DFT results

## Ni replacing Cu at the Σ5 [001](310) symmetrical tilt boundary of fcc Cu, GB doped with 1 Ni per 0.20 nm², tension along z (GB normal) at 0 K, εxx = εyy = 0, 40-site bicrystal, min. width 3.6 Å, inter-GB distance 12 Å, εzz referred to the undoped bicrystal length, σzz > 0 for tension
RPBE results
remark: the boundary hardly binds this guest, so it's unlikely to reach this coverage; not fully relaxed
σnn(ε = 15%): 8.3 GPa
σnn(ε = 18%): 8.1 GPa
σnn(ε = 21%): 7.7 GPa